Calculated properties

| crystal | space group | functional | electron density of states mass [m_e] | effective density of conduction states at 300 K [per cm³] | distance to the next conduction band [eV] | hole mass [m_e] | hole density of states mass [m_e] | effective density of valence states at 300 K [per cm³] |
|---|---|---|---|---|---|---|---|---|
| Na2PSeS2 | C2/m | r2SCAN meta-GGA | 0.67 | 1.4e+19 | 0.71 | 1.8 | 4.2 | 2.1e+20 |